PBE0-D3(BJ)//ωB97X-D3(BJ) gives the gas-phase ion-pair formation e⁻ + BCl2(OEt) → BCl(OEt)⁺ + Cl⁻ + e⁻ (remark: not checked against measurements) a thermochemical threshold energy at 0 K of 8.05 eV. PBE0-D3(BJ)//ωB97X-D3(BJ) gives the gas-phase dissociative ionization e⁻ + TaCl4(NEtMe) → TaCl4 + NEtMe⁺ (rearranged) + 2 e⁻ (remark: not checked against measurements) a thermochemical threshold energy at 0 K of 8.46 eV. B2GP-PLYP-D3(BJ)//ωB97X-D3(BJ) predicts that the gas-phase ion-pair formation e⁻ + In(C5Me5)Me2 → InMe2⁺ + C5Me5⁻ + e⁻ (remark: not checked against measurements) has a thermochemical threshold energy at 0 K of 6.95 eV. PBE0-D3(BJ)//ωB97X-D3(BJ) predicts that dissociative electron ionisation of an isolated Ru(O)H2 molecule giving neutral RuH2, O⁺ and 2 outgoing electrons (remark: not checked against measurements) has a thermochemical threshold energy at 0 K of 18.77 eV. PBE0-D3(BJ)//ωB97X-D3(BJ) predicts that the gas-phase dissociative electron attachment e⁻ + Si(iPr)Cl3 → Si(iPr)Cl2⁻ + Cl (remark: not checked against measurements) has a thermochemical threshold energy at 0 K of 2.59 eV. PBE0-D3(BJ)//ωB97X-D3(BJ) predicts that the gas-phase dissociative ionization e⁻ + SnCl4(py) → SnCl3(py)⁺ + Cl + 2 e⁻ (py: pyridine) (remark: not checked against measurements) has a thermochemical threshold energy at 0 K of 9.73 eV. CCSD(T)//ωB97X-D3(BJ) gives the gas-phase dissociative ionization e⁻ + IrHCl3 → IrHCl2 + Cl⁺ + 2 e⁻ (remark: not checked against measurements) a thermochemical threshold energy at 0 K of 15.20 eV. B2GP-PLYP-D3(BJ)//ωB97X-D3(BJ) predicts that the gas-phase dissociative electron attachment e⁻ + Al(OMe)3 → Al(OMe)2 + OCH3⁻ (remark: not checked against measurements) has a thermochemical threshold energy at 0 K of 3.39 eV. r2SCAN-D4//ωB97X-D3(BJ) gives dissociative ionization of gas-phase HfF4(PH3) by electron impact to give HfF3(PH3)⁺ + F + 2e⁻ (remark: not checked against measurements) a thermochemical threshold energy at 0 K of 13.03 eV. B2GP-PLYP-D3(BJ)//ωB97X-D3(BJ) predicts that dissociative electron ionisation of an isolated AsH2Br molecule giving neutral AsH2, Br⁺ and 2 outgoing electrons (remark: not checked against measurements) has a thermochemical threshold energy at 0 K of 14.23 eV. ωB97M-V//ωB97X-D3(BJ) gives the gas-phase dissociative electron attachment e⁻ + StBu → (CH3)2CS⁻ + CH3 (parent molecule: tert-butanethiyl radical) (remark: not checked against measurements) a thermochemical threshold energy at 0 K of 1.12 eV. PBE0-D3(BJ)//ωB97X-D3(BJ) predicts that the F⁻ + RuOF⁺ ion-pair channel of gas-phase RuOF2 under electron impact (remark: not checked against measurements) has a thermochemical threshold energy at 0 K of 10.13 eV. r2SCAN-D4//ωB97X-D3(BJ) gives dissociative electron attachment to gas-phase MnOF yielding MnO⁻ + F (remark: not checked against measurements) a thermochemical threshold energy at 0 K of 3.54 eV. ωB97M-V//ωB97X-D3(BJ) gives electron-impact dissociative attachment of CClBrI gas forming CClBr and I⁻ (remark: not checked against measurements) a thermochemical threshold energy at 0 K of -1.35 eV. ωB97M-V//ωB97X-D3(BJ) predicts that dissociative electron ionisation of an isolated MoO2H2 molecule giving neutral Mo(O)H2, O⁺ and 2 outgoing electrons (remark: not checked against measurements) has a thermochemical threshold energy at 0 K of 20.07 eV. B2GP-PLYP-D3(BJ)//ωB97X-D3(BJ) predicts that the gas-phase dissociative ionization e⁻ + Mo(PF3) → Mo + PF3⁺ + 2 e⁻ (remark: not checked against measurements; a ground state's spin is unsure) has a thermochemical threshold energy at 0 K of 11.52 eV. r2SCAN-D4//ωB97X-D3(BJ) predicts that dissociative ionization of gas-phase TeHF by electron impact to give TeF⁺ + H + 2e⁻ (remark: not checked against measurements) has a thermochemical threshold energy at 0 K of 11.69 eV. r2SCAN-D4//ωB97X-D3(BJ) predicts that the gas-phase electron-impact dissociative ionization e + IrH(CO) → IrH⁺ + CO + 2e (remark: not checked against measurements; includes a large, rough spin-orbit shift) has a thermochemical threshold energy at 0 K of 11.64 eV. PBE0-D3(BJ)//ωB97X-D3(BJ) gives the gas-phase dissociative electron attachment e⁻ + SiMe2(nPr) → SiMe2 + nPr⁻ (remark: not checked against measurements) a thermochemical threshold energy at 0 K of 2.83 eV. CCSD(T)//ωB97X-D3(BJ) gives the gas-phase dissociative electron attachment e⁻ + PCl2(OiPr) → PCl2 + OiPr⁻ (remark: not checked against measurements) a thermochemical threshold energy at 0 K of 2.08 eV. PBE0-D3(BJ)//ωB97X-D3(BJ) predicts that the gas-phase ion-pair formation e⁻ + BF3(thf) → BF2(thf)⁺ + F⁻ + e⁻ (thf: tetrahydrofuran) (remark: not checked against measurements) has a thermochemical threshold energy at 0 K of 8.66 eV. r2SCAN-D4//ωB97X-D3(BJ) predicts that the gas-phase dissociative electron attachment e⁻ + CuCl(vtms) → Cu(vtms)⁻ (as loosely held pieces) + Cl (vtms: vinyltrimethylsilane) (remark: not checked against measurements) has a thermochemical threshold energy at 0 K of 4.46 eV. r2SCAN-D4//ωB97X-D3(BJ) gives the gas-phase dissociative ionization e⁻ + TiOCl → TiCl⁺ + O + 2 e⁻ (remark: not checked against measurements) a thermochemical threshold energy at 0 K of 14.24 eV. PBE0-D3(BJ)//ωB97X-D3(BJ) gives electron-impact dissociative attachment of NbF4 gas forming NbF3 and F⁻ (remark: not checked against measurements; a ground state's spin is unsure) a thermochemical threshold energy at 0 K of 2.38 eV.